{"compound": "ZrTaAs2", "space_group": "P-6m2", "method": "PET-OMat-S (machine-learned potential)", "lowest zone-center optical phonon frequency (negative if imaginary) [cm-1]": 77.17}
{"compound": "Cd3ZnSe4", "space_group": "P-4m2", "method": "DFT-PBEsol", "lowest zone-center optical phonon frequency (negative if imaginary) [cm-1]": 38.38}
{"compound": "half-Heusler HfPtPb", "space_group": "F-43m", "method": "DFT (r2SCAN)", "lowest zone-center optical phonon frequency (negative if imaginary) [cm-1]": 130.0, "mean κ_lat (T = 300 K) [W/(m·K)]": 9.313, "Tr(κL)/3 at 300 K with zero isotopic mass variance [W/(m·K)]": 9.363}
{"compound": "CaLaRu2Sn2", "space_group": "P4mm", "system": "+4.5% biaxial strain parallel to (001)", "method": "HSE12s", "lowest zone-center optical phonon frequency (negative if imaginary) [cm-1]": 75.16}
{"compound": "In2Ga3P2As3", "space_group": "Imm2", "system": "+1% biaxial strain in the (001) plane", "method": "hybrid DFT (HSE06)", "lowest zone-center optical phonon frequency (negative if imaginary) [cm-1]": 53.57}
{"compound": "Sr2Mn3As2O2", "space_group": "I-4m2", "system": "on the lattice of Ba2Mn3As2O2", "method": "MACE-MPA-0 (machine-learned potential)", "lowest zone-center optical phonon frequency (negative if imaginary) [cm-1]": 69.63}
{"compound": "Cu5Ge", "space_group": "C2/m", "method": "hybrid DFT (HSE06)", "lowest zone-center optical phonon frequency (negative if imaginary) [cm-1]": 109.7}
{"compound": "K2PdO2", "space_group": "Immm", "method": "DFT-PBEsol", "lowest zone-center optical phonon frequency (negative if imaginary) [cm-1]": 99.49}
{"compound": "ZnIn4P4S", "space_group": "R3m", "method": "PET-OMat-S (machine-learned potential)", "lowest zone-center optical phonon frequency (negative if imaginary) [cm-1]": 37.17}
{"compound": "Ti3Rh", "space_group": "Pm-3n", "method": "DFT-PBEsol", "lowest zone-center optical phonon frequency (negative if imaginary) [cm-1]": 111.8}
{"compound": "TiMoGeC3", "space_group": "P3m1", "system": "+1.6% biaxial strain in the (0001) plane", "method": "PET-MAD-S 1.6 (machine-learned potential)", "lowest zone-center optical phonon frequency (negative if imaginary) [cm-1]": 60.55}
{"compound": "Na4LiI5", "space_group": "Immm", "method": "DFT (r2SCAN)", "remark": "doubtful: two programs disagree under PBEsol", "lowest zone-center optical phonon frequency (negative if imaginary) [cm-1]": -70.74}
{"compound": "TlGaPBi", "space_group": "Cc", "method": "DFT (r2SCAN)", "lowest zone-center optical phonon frequency (negative if imaginary) [cm-1]": 26.81}
{"compound": "KLa2NbO6", "space_group": "C2/m", "system": "+3% biaxial strain in the (010) plane", "method": "Hartree-Fock", "lowest zone-center optical phonon frequency (negative if imaginary) [cm-1]": 79.69}
{"compound": "AuCd", "space_group": "Pnma", "method": "MACE-MPA-0 (machine-learned potential)", "lowest zone-center optical phonon frequency (negative if imaginary) [cm-1]": 39.55}
{"compound": "Ta2NbGa2", "space_group": "P4/mbm", "system": "in the Ta2NbSi2 lattice", "method": "hybrid DFT (HSE06)", "lowest zone-center optical phonon frequency (negative if imaginary) [cm-1]": 94.38}
{"compound": "BiSc3S2Te4", "space_group": "R3m", "method": "r²SCAN+D3(BJ)", "lowest zone-center optical phonon frequency (negative if imaginary) [cm-1]": 17.49}
{"compound": "TaMo5", "space_group": "P2/m", "system": "+1% strain applied along the [100] axis", "method": "DFT-PBEsol", "remark": "doubtful: it relaxed to a cell whose proportions differ from the given one's by over 8%", "lowest zone-center optical phonon frequency (negative if imaginary) [cm-1]": 162.5}
{"compound": "Li2HfWO6", "space_group": "R-3", "method": "hybrid DFT (HSE06)", "lowest zone-center optical phonon frequency (negative if imaginary) [cm-1]": 110.9}
{"compound": "W2TiSiC4", "space_group": "P3m1", "method": "HISS", "lowest zone-center optical phonon frequency (negative if imaginary) [cm-1]": 64.76}
{"compound": "TiNbRu", "space_group": "I4mm", "method": "DFT-PBEsol", "lowest zone-center optical phonon frequency (negative if imaginary) [cm-1]": 174.0}
{"compound": "AuAlS2", "space_group": "R-3m", "method": "MACE-MPA-0 (machine-learned potential)", "lowest zone-center optical phonon frequency (negative if imaginary) [cm-1]": 85.61}
{"compound": "Ta4WMo", "space_group": "P4/mmm", "method": "DFT (r2SCAN)", "lowest zone-center optical phonon frequency (negative if imaginary) [cm-1]": 35.02}
{"compound": "Ag2HgGeS2Te2", "space_group": "C2", "system": "-1.5% strain applied along the [010] axis", "method": "DFT (r2SCAN)", "lowest zone-center optical phonon frequency (negative if imaginary) [cm-1]": 23.18}